Compound, Space group, Case, Functional, Result, lab value
HfWN, Cm, "+1.12% shear, axes [100] and [001]", PET-MAD-S 1.6 (machine-learned potential), energy difference ΔE with respect to the unstrained lattice 0.660 meV/atom; stress in shear 1.453 GPa, -
TiSiC2, P3m1, under uniaxial strain of -1% in the [0001] direction, DFT (PBEsol), atomic volume 11.5 Å³/atom, -
GaAl2PAs2, I-4m2, -, DFT (r2SCAN), lowest zone-center optical phonon frequency (negative if imaginary) 93.86 cm-1, -
Ni3Sb, R-3m, -, PET-OMat-S (machine-learned potential), E_form 0.38 eV per atom, "Ni3Sb (δ, Pmmn): formation enthalpy -75.3 kJ/mol"
LaAu, Cmcm, -, DFT (PBE), density of states within about 0.2 eV of the Fermi energy 0.726 states/eV per atom; average Fermi velocity 4.391 10⁵ m/s, -
Ta3Ga2, P4/mbm, -, rSCAN, calculated electronic band gap 0.00 eV, -
Cu2AuIn2, P3m1, -, DFT (PBEsol), E_form -0.09 eV per atom, -
MgCdCrO4, Imma, -, PBE+U, unit-cell edge length a 6.094 Å; unit-cell parameter b 6.158 Å; length of lattice vector c 9.058 Å, -